First-principles data

compound & symmetry & case & method & remark & result \\
\hline
Pt(111) with 3.7 Br/nm² on the terrace & - & etch step *PtBr + *Br → PtBr2(g) (the Pt is an adatom, and takes Br from the terrace), 1.07 nm^2 surface supercell & r2SCAN+rVV10 & not checked against measurements; its electronic state is in doubt; other bonds change too; the saddle may be that of another motion & energy barrier 0.11 eV; reverse activation barrier relative to the adsorbed products 0.57 eV \\
free-standing (111) slab of monoclinic (P21/c) ZrO$_2$ with 8 cation layers & - & with 4 adsorbed H$_2$O per face in a 49 Å² surface unit cell & r2SCAN+rVV10 & not checked against measurements & average net cation charge from Bader analysis in cation layer 1 from the surface, mean of both surfaces 2.68 e; average net cation charge from Bader analysis in cation layer 2 from the surface, mean of both surfaces 2.67 e; average net cation charge from Bader analysis in cation layer 3 from the surface, mean of both surfaces 2.67 e; average net cation charge from Bader analysis in cation layer 4 from the surface, mean of both surfaces 2.67 e \\
CrB-type VB & Cmcm & r2SCAN structure, axes c < a < b & PBEsol + Boltzmann transport with a constant mean free path & not checked against measurements & Δρ$_⊥$/ρ$_0$ (orbital, averaged over three axes, Bλ = 100 T·nm) 1.3 %; Δρ$_⊥$/ρ$_0$ (orbital, averaged over three axes, Bλ = 1000 T·nm) 45 %; orbital LMR at B × MFP = 100 T nm (mean of three axes) 0.90 %; orbital LMR at B × MFP = 1000 T nm (mean of three axes) 30 % \\
4H-SiC & P63mc & interstitial C next to interstitial O, 4H polytype, charge +1, spin 1/2, about Cs symmetry, nucleus: Si with 4 C at 1.85 to 1.89 Å, 2.46 Å from the atom with the most spin, mean of 2 alike & DD-PBE0 on HSE06 geometries & the isotropic part lacks core polarization & ²⁹Si Fermi contact term -35.7 MHz; b(²⁹Si) (A∥ = a + 2b) -4.07 MHz \\